Task: estimate the transition-state theory on optB88-vdW//r2SCAN+rVV10 result for the reaction [C4H10O3Si]H* + HfCl4 → [C4H10O3Si]HfCl3* + HCl at a full inhibitor layer of butyltrihydroxysilane (bound by Si(nBu)(OH)3 + NH2* → SiC4H11O3* + NH3; 3.4 per nm²) on non-crystalline Si3N4 with 4.3 surface NH2 and 4.3 surface NH per square nanometer (1.16 nm² surface unit cell, gas-phase pressure of 10 Pa) (remark: not checked against measurements; from a constrained structure, not a true saddle; its edge-sharing tetrahedra may be unusually reactive; one patch of a glass that a learned potential made; the slab has a lower form; the top may be a constrained point on the way into the layer; with estimated vibrations).
Answer: log10 of the net rate per site in s⁻¹ at 150 °C, ignoring competing reactions 4.1, log10 of the net rate per site in s⁻¹ at 250 °C, ignoring competing reactions 3.4 and log10 of the net rate per site in s⁻¹ at 350 °C, ignoring competing reactions 2.7

Q: What does transition-state theory on r2SCAN+rVV10 give for the reaction Ru(EtCp)2 → C14H17Ru* + H* (by C-H scission; Ru(EtCp)2 = bis(ethylcyclopentadienyl)ruthenium) at a full inhibitor layer of butylphosphonic acid (bound by BuPO3H2 → PC4H10O3* + ½ H2; 5.4 per nm²) on clean W(110) (1.48 nm² surface unit cell, gas-phase pressure of 10 Pa) (remark: not checked against measurements; a structure isn't fully relaxed; from a constrained structure, not a true saddle; the final products' energy is unknown; the inhibitors move aside, over an unknown barrier; with estimated vibrations)?
A: The log10 of the net rate per site in s⁻¹ at 150 °C, ignoring competing reactions is -64.9, the log10 of the net rate per site in s⁻¹ at 250 °C, ignoring competing reactions is -52.8 and the log10 of the net rate per site in s⁻¹ at 350 °C, ignoring competing reactions is -44.6.

Task: estimate the transition-state theory on r2SCAN+rVV10 result for the reaction O-H* + MoO2Cl2 → O-MoO2Cl* + HCl at a full inhibitor layer of acetic acid (bound by AcOH + OH* → C2H3O2* + H2O; 5.4 per nm²), less one molecule per cell, on amorphous Al2O3 with 7.2 OH per nm² (1.11 nm² cell, gas at 10 Pa) (remark: not checked against measurements; one patch of a glass that a learned potential made; the reference layer relaxed to a lower form; the slab has a lower form; with estimated vibrations).
Answer: log10 of the net rate per site in s⁻¹ at 250 °C, ignoring competing reactions -3.1, log10 of the net rate per site in s⁻¹ at 400 °C, ignoring competing reactions -2.6 and log10 of the net rate per site in s⁻¹ at 550 °C, ignoring competing reactions -2.2

Task: estimate the transition-state theory on r2SCAN+rVV10 result for the reaction [C4H9O3P]H* + HfI4 → [C4H9O3P]HfI3* + HI at a full inhibitor layer of butylphosphonic acid (bound by BuPO3H2 + OH* → PC4H10O3* + H2O; 3.4 per nm²) on amorphous SiO2 surface with an OH density of 4.1 nm⁻² (1.45 nm² surface unit cell, gas-phase pressure of 10 Pa) (remark: not checked against measurements; a chelated product may be lower; one patch of a glass that a learned potential made; the slab has a lower form; with estimated vibrations).
Answer: log10 of the net rate per site in s⁻¹ at 150 °C, ignoring competing reactions 4.0, log10 of the net rate per site in s⁻¹ at 250 °C, ignoring competing reactions 3.9 and log10 of the net rate per site in s⁻¹ at 350 °C, ignoring competing reactions 3.9

Task: estimate the transition-state theory on rev-vdW-DF2//r2SCAN+rVV10 result for the reaction [C5H7O2]* + Mo(NMe2)4 → NMe2* + [C5H7O2]Mo(NMe2)3* (Mo(NMe2)4 = tetrakis(dimethylamido)molybdenum) at a full inhibitor layer of acetylacetone (enol) (bound by Hacac → C5H7O2* + ½ H2; 3.4 per nm²), less one molecule per cell, on bare TiN(100) (1.78 nm² cell, gas at 10 Pa) (remark: not checked against measurements; an unconfirmed saddle; other bonds change too; the product can fall back, so it assumes a further step that takes 1 s; with estimated vibrations).
Answer: log10 of the net rate per site in s⁻¹ at 150 °C, ignoring competing reactions -32.6, log10 of the net rate per site in s⁻¹ at 250 °C, ignoring competing reactions -27.7 and log10 of the net rate per site in s⁻¹ at 350 °C, ignoring competing reactions -24.7

Q: What does transition-state theory on optB88-vdW//r2SCAN+rVV10 give for the reaction Hf(NMe2)4 → HfC8H24N4(H)* (in which the surface's O-H bond parts, with what it took from the surface in brackets; Hf(NMe2)4 = tetrakis(dimethylamido)hafnium) at a full inhibitor layer of 3-hexyne (bound by hexyne + H* → C6H11*; 2.5 per nm²) on amorphous HfO2 surface with an OH density of 6.7 nm⁻² (1.19 nm² surface unit cell, gas-phase pressure of 10 Pa) (remark: not checked against measurements; a product has no bond to the surface, and might desorb; one patch of a glass that a learned potential made; the product can fall back, so it assumes a further step that takes 1 s; with estimated vibrations)?
A: The log10 of the net rate per site in s⁻¹ at 150 °C, ignoring competing reactions is -15.0, the log10 of the net rate per site in s⁻¹ at 250 °C, ignoring competing reactions is -16.1 and the log10 of the net rate per site in s⁻¹ at 350 °C, ignoring competing reactions is -16.9.

Task: estimate the transition-state theory on rev-vdW-DF2//r2SCAN+rVV10 result for the reaction [C4H9S]* + SiH3(NiPr2) → NiPr2* + [C4H9S]SiH3 (SiH3(NiPr2) = (diisopropylamino)silane) at a full inhibitor layer of butanethiol (bound by BuSH → C4H9S* + ½ H2; 6.1 per nm²), less one molecule per cell, on clean Cu(111) (1.48 nm² surface unit cell, gas-phase pressure of 10 Pa) (remark: not checked against measurements; a surface atom is drawn up, over an unknown barrier; from a constrained structure, not a true saddle; the final products' energy is unknown; with estimated vibrations).
Answer: log10 of the net rate per site in s⁻¹ at 150 °C, ignoring competing reactions -37.3, log10 of the net rate per site in s⁻¹ at 250 °C, ignoring competing reactions -30.5 and log10 of the net rate per site in s⁻¹ at 350 °C, ignoring competing reactions -25.7

Q: What does transition-state theory on r2SCAN+rVV10 give for the reaction Hf(OtBu)4 → C16H35HfO4* + H* (by C-H scission; Hf(OtBu)4 = tetrakis(tert-butoxo)hafnium) at a full inhibitor layer of pyridine (bound by pyridine → pyridine*; 2.5 per nm²) on clean Ru(0001) (1.57 nm² surface unit cell, gas-phase pressure of 10 Pa) (remark: not checked against measurements; assumes that the H is carried off; the inhibitors move aside, over an unknown barrier; with estimated vibrations)?
A: The log10 of the net rate per site in s⁻¹ at 150 °C, ignoring competing reactions is -9.6, the log10 of the net rate per site in s⁻¹ at 250 °C, ignoring competing reactions is -8.9 and the log10 of the net rate per site in s⁻¹ at 350 °C, ignoring competing reactions is -8.4.

Task: estimate the transition-state theory on r2SCAN+rVV10 result for the reaction [O]* + Ru(tmm)(CO)3 → [O]Ru(tmm)(CO)2* + CO (Ru(tmm)(CO)3 = tricarbonyl(trimethylenemethane)ruthenium) at a full inhibitor layer of acetic acid (bound by AcOH → C2H3O* + O* + ½ H2; 3.9 per nm²), less one molecule per cell, on clean Mo(110) (1.54 nm² surface unit cell, gas-phase pressure of 10 Pa) (remark: not checked against measurements; from a constrained structure, not a true saddle; the product can fall back, so it assumes a further step that takes 1 s; the top may be a constrained point on the way into the layer; with estimated vibrations).
Answer: log10 of the net rate per site in s⁻¹ at 150 °C, ignoring competing reactions 0.6, log10 of the net rate per site in s⁻¹ at 250 °C, ignoring competing reactions -2.1 and log10 of the net rate per site in s⁻¹ at 350 °C, ignoring competing reactions -3.8